DFT results

Q: What does harmonic transition-state theory on optB88-vdW//rev-vdW-DF2 give for the reaction NBN* → BN* + N* on Ru(10-15) (remark: the same calculation in rev-vdW-DF2 missed its lab check on barriers; the barrier may be too low, as DFT didn't follow the whole path)?
A: The 200 °C forward rate constant, log10(k/s⁻¹) is 0.5, the 300 °C forward rate constant, log10(k/s⁻¹) is 2.7, the 400 °C forward rate constant, log10(k/s⁻¹) is 4.2 and the log10 of the reverse rate constant in s⁻¹ at 300 °C, per site at unit coverages is -2.5.

Task: estimate the harmonic transition-state theory on optB88-vdW//rev-vdW-DF2 result for the reaction Si2H6* → 2 SiH3* on Si-terminated tetragonal MoSi2(112) precovered with 7.3 O per nm² (A = 1.24 nm²) (remark: the same calculation in rev-vdW-DF2 missed its lab check on clean surfaces' barriers; the surface itself rearranges; the layer rearranges into a lower form than its reference; the layer has a lower arrangement that the search missed; counts from the reactant's rearranged layer; may include a further rebuilding of the surface; DFT didn't follow the whole path).
Answer: 200 °C forward rate constant, log10(k/s⁻¹) 6.0, 300 °C forward rate constant, log10(k/s⁻¹) 7.1, 400 °C forward rate constant, log10(k/s⁻¹) 7.8 and log10 of the reverse rate constant in s⁻¹ at 300 °C, per site at unit coverages -7.9

Q: What does harmonic transition-state theory on optB88-vdW//rev-vdW-DF2 give for the reaction Al(dmap)* → Al* + dmap* on Al-terminated θ-CuAl2(001) (dmap: 1-dimethylamino-2-propoxide) (remark: the same calculation in rev-vdW-DF2 missed its lab check on barriers; DFT didn't follow the whole path)?
A: The 200 °C forward rate constant, log10(k/s⁻¹) is 1.4, the 300 °C forward rate constant, log10(k/s⁻¹) is 3.3, the 400 °C forward rate constant, log10(k/s⁻¹) is 4.7 and the log10 of the reverse rate constant in s⁻¹ at 300 °C, per site at unit coverages is 1.5.

Task: estimate the harmonic transition-state theory on rev-vdW-DF2 result for I atom transfer from adsorbed AlClI3 to the Al-terminated Al3Ta(110) surface, leaving AlClI2* (remark: this method missed its lab check on barriers; a bond is so stretched that an adsorbate may be little more than its pieces).
Answer: 200 °C forward rate constant, log10(k/s⁻¹) 11.9, 300 °C forward rate constant, log10(k/s⁻¹) 11.9 and 400 °C forward rate constant, log10(k/s⁻¹) 12.0

Task: estimate the harmonic transition-state theory on rev-vdW-DF2 result for the reaction Mo(PhEt)* → Mo* + PhEt* on Mo(110) (PhEt: ethylbenzene) (remark: this method missed its lab check on barriers).
Answer: 200 °C forward rate constant, log10(k/s⁻¹) 8.1, 300 °C forward rate constant, log10(k/s⁻¹) 8.9, 400 °C forward rate constant, log10(k/s⁻¹) 9.5 and log10 of the reverse rate constant in s⁻¹ at 300 °C, per site at unit coverages 8.6

Task: estimate the harmonic transition-state theory on rev-vdW-DF2 result for the reaction CO* → C* + O* on N-terminated ε-TaN(10-11) (remark: this method missed its lab check on barriers).
Answer: 200 °C forward rate constant, log10(k/s⁻¹) 5.7, 300 °C forward rate constant, log10(k/s⁻¹) 7.0, 400 °C forward rate constant, log10(k/s⁻¹) 7.9, log10 of the reverse rate constant in s⁻¹ at 300 °C, per site at unit coverages -4.8 and log10 of the reactive sticking coefficient at 300 °C 0.0

Q: What does harmonic transition-state theory on optB88-vdW//rev-vdW-DF2 give for Cl loss from adsorbed MoO(NH2)Cl4 to give MoO(NH2)Cl3* and Cl* on β-Mo2N(001) with Mo/N termination (remark: the same calculation in rev-vdW-DF2 missed its lab check on barriers)?
A: The 200 °C forward rate constant, log10(k/s⁻¹) is 12.1, the 300 °C forward rate constant, log10(k/s⁻¹) is 12.2, the 400 °C forward rate constant, log10(k/s⁻¹) is 12.3 and the log10 of the reverse rate constant in s⁻¹ at 300 °C, per site at unit coverages is -10.2.

Q: What does harmonic transition-state theory on rev-vdW-DF2 give for the elementary step Co(CO)2(NO)* + * → Co(CO)(NO)* + CO* on Co(0001) (remark: this method missed its lab check on barriers)?
A: The 200 °C forward rate constant, log10(k/s⁻¹) is 9.3, the 300 °C forward rate constant, log10(k/s⁻¹) is 9.6 and the 400 °C forward rate constant, log10(k/s⁻¹) is 9.9.